Calculated properties

r²SCAN run on Nd2Ru3Ge5 [#72] finished: imaginary part of the interband dielectric function at 0.5 eV = 41, imaginary part of the interband dielectric function at 0.75 eV = 34, imaginary part of the interband dielectric function at 1 eV = 28, imaginary part of the interband dielectric function at 1.25 eV = 24, imaginary part of the interband dielectric function at 1.5 eV = 18, imaginary part of the interband dielectric function at 2 eV = 17
r2SCAN+rVV10 run on Sr8Au2N [#12] finished: principal EFG component Vzz at the N site = -1.34 ×10²¹ V/m², quadrupole asymmetry parameter for nitrogen = 0.24, magnitude of the N quadrupole coupling constant = 0.663 MHz, max. NQR freq. (N) = 0.537 MHz